Within r²SCAN, As4 Co1 Fe1 in P2/m, No. 10 is found to have a formation enthalpy of -0.21 eV/atom.
a (011)-oriented H4 Mg2 Rh1 surface in Immm, No. 71 was studied in r²SCAN, where its specific surface energy equals 0.33 J/m2.
Within diffusion Monte Carlo on cohesion (with LDA's fixed nodes), Cl6 Li3 Sc1 in C2, No. 5 is found to have an E_coh (DMC) of 3.891 eV/atom.
Within r²SCAN+rVV10, Ca[B(OH)₄]₂·2H₂O in P2/c, No. 13 is found to have a formation enthalpy of -1.61 eV/atom.
Within r²SCAN, Ca2 Ge2 Ir1 in C2/m, No. 12 is found to have a computed band gap of 0.00 eV.
B4 Ba1 S7 in Pmn2₁, No. 31 was studied in HSE06, where its computed smallest direct band-gap energy Eg,dir equals 3.77 eV, its ρ equals 3.38 g/cm³ and its decomposition energy ΔEd (compound minus competing phases) equals 18 meV atom⁻¹.
ZrTiSb in I4/mmm was studied in r²SCAN, where its ρ equals 6.99 g/cm³, its decomposition energy ΔEd (compound minus competing phases) equals -47 meV atom⁻¹, its E_coh per atom equals 5.04 eV/atom and its total density of states (TDOS) at EF equals 0.43 per eV per atom.
Within r²SCAN, Li2WO4-IV in C2/c is found to have a formation enthalpy of -2.42 eV/atom. When Li2WO4 (R-3) is measured, the formation enthalpy is -1603 kJ/mol.